DEVSIM, from AMSET on r²SCAN's bands predicts that Ga2Te3 in Cc (carriers: holes, level: amset, length: 16, thickness: 5, oxide: 1, gates: 2, supply: 0.7, off: -8) has an on-current of the p-type transistor of 1101 μA/μm.